PBE predicts that O substituting for N in willemite-II Si3N4 (I-43d) (6.25% O) (remark: doubtful) has a net spin moment of the cell of 0.280 μB and a largest spin moment on one atom of 0.028 μB.
HSE06 gives a neutral selenium antisite on the tin site (next to 4 S and 2 Se) in Zr₂Sn₂S₅Se₃ (Cm, #8) (24-atom supercell) a computed widest gap near the Fermi level of 0.783 eV and a computed gap between filled and empty levels of 0.783 eV.
PBEsol gives the (10-10) surface of NiCuSb2 (P-3m1) (10.5 Å film) a work function of 4.5 eV.
PBE predicts that the ZrTiSi₂(100) surface (P2₁/m, #11) (slab thickness = 10.3 Å) has a work function of 3.7 eV.
PBE predicts that the (100) surface of BaAg2As2 (I4/mmm) (4.5 Å film) (remark: doubtful) has a work function of 2.5 eV.
PBEsol predicts that Ba₄Pd₈P₃NSb₄ (I4mm, #107) has a volume of 22 Å³/atom.
SevenNet-l3i5 (machine-learned potential) gives RuNiGeSi (Pm, #6) a formation energy of -0.5 eV/atom.
PBEsol gives vanadium on the tungsten site in WGeSi (I4mm, #107) (x_V = 20%) a density of states within about 0.4 eV of the Fermi level of 0.259 states/eV per atom.